Simulation summary

CdHgZn$_3$Se$_5$ (space group #160) was studied in r2SCAN meta-GGA (remark: doubtful: the k-mesh, or the interpolation on it, may be too coarse), where its lattice contribution to the c-axis thermal conductivity at 300 K equals 0.616 W/(m·K).